{"compound": "ZrTeFI", "space_group": "Pm", "method": "rVV10", "energy relative to the R3m order with 40% unlike pairs [meV/atom]": 12.95}
{"compound": "MgCd2ZnTe4", "space_group": "R3m", "system": "R3m order with 10% unlike pairs", "method": "DFT-PBEsol", "energy relative to the R3m order with 40% unlike pairs [meV/atom]": 0.772}
{"compound": "sodium bismuth disulfide (NaBiS2)", "space_group": "Pm", "method": "DFT-HSE06", "energy relative to the R3m order with 40% unlike pairs [meV/atom]": 49.27}
{"compound": "MgHg2ZnTe4", "space_group": "R3m", "system": "R3m configuration, 10% heteroatomic pairs", "method": "DFT-HSE06", "energy relative to the R3m order with 40% unlike pairs [meV/atom]": -1.647}